First-principles data

Q: What does HSE06 give for Au2SnSrZn (I-4m2, #119)?
A: The ΔHf is -0.52 eV atom⁻¹.

Task: estimate the LDA result for ordered Ga2S2Te0.5Se0.5 (Imm2, #44).
Answer: θD^el 258.8 K

Q: What does LDA give for Al2CuSe4 (I-42m, #121)?
A: The mean density of states in a window of roughly ±0.2 eV centred on EF is 0.512 states/eV per atom.

Q: What does B1WC give for H2SeSr2 (I4/mmm, #139)?
A: The calculated smallest valence-to-conduction band gap at the same k-point is 3.312 eV.

Q: What does MACE-MPA-0 (machine-learned potential) give for GaAl4PSb4 (R3m) (+3% biaxial strain in the (0001) plane)?
A: The atomic volume is 29.0 Å3/atom.

Q: What does M08-SO give for K2Li2O4Th (C2/m, #12) (-2.25% biaxial strain in the (001) plane)?
A: The calculated smallest valence-to-conduction band gap at the same k-point is 7.088 eV.

Q: What does PBEsol give for Hf2N6Ti3Zr (C2/m, #12) (at 12 GPa)?
A: The mean density of states in a window of roughly ±0.4 eV centred on EF is 0.360 states/eV per atom.

Task: estimate the vdW-DF2 result for HfZrNi4Cu6 (Immm).
Answer: mean density of states in a window of roughly ±0.4 eV centred on EF 0.657 states/eV per atom and alloy formation enthalpy from the P6/mmm parent compounds ZrNi2Cu3 and HfNi2Cu3 0.137 meV/atom

Q: What does PBEsol give for Ag5AuCu2 (I4/mmm, #139)?
A: The incompressibility is 135 GPa.

Task: estimate the PBEsol+DMFT result for MnPtZr (P4/nmm, #129) (remark: not the ground state).
Answer: maximum PM-phase persistent d-shell moment 3.873 μ_B and largest equal-time local magnetic moment of any d shell 3.970 μ_B

Task: estimate the SevenNet-l3i5 (machine-learned potential) result for Ag2AuMg3Pd6 (C2/m, #12) (+1.6% biaxial strain in the (001) plane, other dimensions held).
Answer: minimum optical phonon frequency ω_min at the Γ point (imaginary modes negative) 56.24 cm^-1

Q: What does r2SCAN give for AgAu2Cu3In3Y3 (Imm2, #44)?
A: The atomic volume is 19.6 Å3/atom.

Task: estimate the r2SCAN result for Ba2NiN2 (Fmmm).
Answer: volumetric mass density 5.586 g/cm3, mean distance to the closest neighbouring atom 2.157 Å, a-axis lattice constant 5.803 Å, cell length b 5.806 Å, length of lattice vector c 12.75 Å and ⟨d⟩ from the Ba site to its 5 NNs 2.880 Å

Task: estimate the r2SCAN result for In5P4Sb (Cm) (+2% uniaxial strain along [100]).
Answer: first-shell P bond distance (max.) 2.608 Å and average lateral strain -0.460 %

When AlRu (Pm-3m) is measured, the bulk modulus is 208 GPa.
Task: estimate the r2SCAN result for AlRu (P4/mmm, #123).
Answer: incompressibility 223 GPa

Q: What does HSE06 give for Ca3BeN2O (P4/mmm)?
A: The effective mass of electrons is 0.37 m0.

Experimentally, InP (F-43m) has a band gap of 1.34 eV (298 K).
Task: estimate the optB86b-vdW result for InP (I4/m, #87).
Answer: calculated VBM–CBM gap 0.00 eV

Task: estimate the r2SCAN result for Al3GaC2O2 (Fmm2) (+1.6% uniaxial strain along [010]).
Answer: first-shell Ga bond distance (max.) 1.906 Å and average lateral strain -0.466 %

Q: What does HSE06 give for GaMoO4F (P4/nmm) (at 4 GPa)?
A: The minimum optical phonon frequency ω_min at the Γ point (imaginary modes negative) is -91.54 cm^-1.

Task: estimate the PBEsol result for AgCoIrNi (Pmm2, #25) (on the lattice of CoNiAgCu).
Answer: magnetic moment per atom 0.61 Bohr magnetons per atom

Q: What does CHGNet 0.3.0+D3(BJ) (machine-learned potential) give for orthorhombic CuGeO3 (Pmma, #51) (-1.5% uniaxial strain along [010], other dimensions held) (remark: not the ground state)?
A: The minimum optical phonon frequency ω_min at the Γ point (imaginary modes negative) is 39.78 cm^-1.

Task: estimate the DD-r2SCANH result for GaNbO4 (I-4m2, #119) (on the lattice of AlNbO4).
Answer: calculated smallest valence-to-conduction band gap at the same k-point 4.247 eV

Task: estimate the HSE06+D3 result for BrCl2I (P-1, #2) (at 4 GPa).
Answer: first-shell Br bond distance (max.) 2.462 Å and relative volume variation -24.44 %

Task: estimate the optB86b-vdW result for L12 Pd3Pt (Pm-3m, #221) (-3% biaxial strain in the (001) plane, other dimensions held) (remark: doubtful).
Answer: average Fermi velocity 2.713 10⁵ m/s